Formula	Space group	Case	Functional	Density of states within about 0.4 eV of the Fermi level [states/eV per atom]
Nb₂TiSiC₄	P3m1, No. 156	bismuth on the niobium site (site 2 of 2), 1 in 8	r2SCAN-L	0.412